Formula	System	Method	Remark	Result
amorphous HfO2 with 6.7×10¹⁴ OH/cm²	tetraisopropoxohafnium adsorbed on a full inhibitor layer of bis(dimethylamino)dimethylsilane (bound by SiMe2(NMe2)2 + H* → SiC4H12N* + C2H7N; 1.7 per nm²), less one molecule per cell,, 1.19 nm² cell	r²SCAN+rVV10	crowded by its periodic images; one patch of a glass that a learned potential made	nearest-neighbor distance from the molecule's O to surface H 1.72 Å; nearest-neighbor distance from the molecule's Hf to surface O 2.29 Å; elevation of the precursor's Hf above the highest non-hydrogen atom of the undisturbed layer -2.1 Å; net charge of the adsorbed molecule by Bader charge analysis 0.01 e
amorphous SiO2 with 4.1 OH per nm²	reaction O-[C3H9Si]* + NiCp2 → O-Ni(C5H5)* + [C3H9Si]C5H5 (NiCp2 = bis(cyclopentadienyl)nickel) at a full inhibitor layer of (dimethylamino)trimethylsilane (bound by SiMe3(NMe2) + H* → SiC3H9* + C2H7N; 2.8 per nm²), less one molecule per cell,, 1.45 nm² cell	ωB97M-V//r²SCAN+rVV10	not checked against measurements; includes a rearrangement of the surface; one patch of a glass that a learned potential made; the slab has a lower form	energy of the separated products relative to the separated reactants 1.74 eV
bare W(110)	H2O adsorbed on a full inhibitor layer of isopropanol (bound by iPrOH → C3H7O* + ½ H2; 4.0 per nm²), 1.48 nm² cell	transition-state theory on rev-vdW-DF2//r²SCAN+rVV10	r2SCAN+rVV10 missed its lab check on layers' densities and losses; includes a rearrangement of the surface	base-10 logarithm of the rate constant for desorption of the intact molecule in s⁻¹ at 150 °C 12.3
clean TiN(100) surface	reaction Mo(CO)6 → Mo(CO)5* + CO* at a full inhibitor layer of bis(dimethylamino)dimethylsilane (bound by SiMe2(NMe2)2 → SiC4H12N* + C2H6N*; 1.1 per nm²), less one molecule per cell,, 1.78 nm² cell	optB88-vdW//r²SCAN+rVV10	not checked against measurements; from a constrained structure, not a true saddle; its electronic state is in doubt	ΔETS (vs. separated reactants) -1.34 eV; activation energy from the adsorbed state 0.21 eV; increase in TS energy caused by the inhibitor, relative to the uninhibited surface, each at its best site -0.52 eV